Calculated properties

[transition-state theory on rev-vdW-DF2//r²SCAN+rVV10] methylated a-SiO₂ (SiOCH model) with 2.8 Si-CH₃ and 1.4 OH per nm², reaction O-H* + Ru(EtCp)(dmpd) → O-Ru(EtCp)* + Hdmpd (Ru(EtCp)(dmpd) = (2,4-dimethylpentadienyl)(ethylcyclopentadienyl)ruthenium) at a full inhibitor layer of bis(dimethylamino)dimethylsilane (bound by SiMe2(NMe2)2 + H* → SiC4H12N* + C2H7N; 0.7 per nm²), 1.45 nm² cell, gas at 10 Pa (remark: not checked against measurements; from a constrained structure, not a true saddle; one patch of a glass that a learned potential made; the slab may have a lower form; the top may be a constrained point on the way into the layer; with estimated vibrations): Arrhenius activation energy of the reaction from the adsorbed state (250 °C) = 1.85 eV, log10 of the rate constant of the reaction from the adsorbed state in s⁻¹ (250 °C) = -4.1, log10 of the reverse rate constant in s⁻¹ (250 °C) = 5.2, log10 of the reaction probability per collision (250 °C) = -18.2